Simulation summary

According to HSE06, Ca on Al's site next to a vacancy of O in α-Al2O3 [R-3c] (charge +2, spin 1/2, about C1 symmetry) has a total aluminum spin population of -0.02 electrons, a total calcium spin population of 0.00 electrons and a total oxygen spin population of 1.02 electrons. According to r2SCAN on HSE06 geometries, Si on Al's site next to a vacancy of Al in wurtzite AlN [P63mc] (charge -1, spin 1/2, about C1 symmetry) has a total aluminum spin population of 0.01 electrons, a total nitrogen spin population of 0.99 electrons and a total silicon spin population of 0.00 electrons. According to HSE06, aluminum replacing germanium complexed with hafnium replacing germanium in hexagonal germanium(IV) oxide (charge state 0, total spin 1/2, approximate point group C1) (remark: HSE06, which gave the structure, may spread the hole too far) has a total aluminum spin population of -0.01 electrons, a total germanium spin population of 0.00 electrons, a total hafnium spin population of -0.01 electrons and a total oxygen spin population of 1.02 electrons. At the HSE06 level, Al on La's site next to Sr on La's site in hexagonal La2O3 [P-3m1] (charge 0, spin 1/2, about C1 symmetry) (remark: a lower, rearranged state exists) shows a total aluminum spin population of 0.00 electrons, a total lanthanum spin population of -0.01 electrons, a total oxygen spin population of 1.01 electrons and a total strontium spin population of 0.00 electrons.